Task: estimate the CCSD(T)//PBE0-D3(BJ) result for the gas-phase reaction BF3(C2H4) → BF3 + C2H4 (remark: a ligand is only loosely held).
Answer: bond strength as the dissociation enthalpy at T = 298 K 9.1 kJ/mol

Task: estimate the HSE06//r2SCAN+rVV10 result for germanium (100) surface, initially bare with p(2×2) buckled dimers, with 1.6 × 10¹⁴ H atoms/cm² adsorbed (cell area 1.28 nm²) (remark: r2SCAN+rVV10 missed its lab check on level shifts).
Answer: vacuum potential energy step change from the unmodified surface, relative to the deep-slab potential -0.02 eV

Task: estimate the r2SCAN ΔSCF on r2SCAN+rVV10 geometries result for a C atom (in C4H10AlO; bonded to 3 H and C; one of 2 alike) of reacted AlMe2(OiPr) (split into C4H10AlO (on Ru) and CH3 (on Ru)) on clean (0001) surface of ruthenium (surface coverage 0.99 nm⁻²) (remark: not checked against measurements; other products may be lower).
Answer: initial-state part of the C 1s shift (relative to C bonded to 3 H and C in gaseous AlMe2(OiPr), after adding the adsorbate-free surface's work function) 1.35 eV

Q: What does HSE06+rVV10 on r2SCAN+rVV10 geometries give for single Ca atom on suspended monolayer h-BN with a six-atom nanopore (one ring missing), 6 rim atoms each saturated by one H (relaxed adsorbed position, 72 atoms per periodic cell of the sheet)?
A: The highest occupied level relative to vacuum on the atom side is -3.59 eV and the E_LUMO vs. vacuum level on the side with the atom is -1.87 eV.